First-principles data

- InGaZnO4 in the amorphous phase, In atom (bonded to 6 O; 3.63 Å from the defect) at an O vacancy (charge 0; the missing O was bonded to 3 In and 1 Zn; nearest metals In at 1.3 Å, In at 2.1 Å, Zn at 2.2 Å, In at 2.9 Å and Ga at 3.0 Å): DFT (r2SCAN) (remark: not checked against measurements; a learned potential made the glass; with the core hole its sign may differ) initial-state In 1s core-level binding energy shift relative to the In average in the defect-free film -0.04 eV, initial-state In 1s core-level shift (CLS) from the same atom's binding energy in the pristine structure 0.07 eV